tetragonal SrHfBiSb5 (P4/mmm) by PET-OMat-S (machine-learned potential) (remark: doubtful: the cell and its end members may not have kept one structure) → mixing enthalpy with respect to P4/mmm SrHfBi6 and P4/mmm SrHfSb6 0.186 meV/atom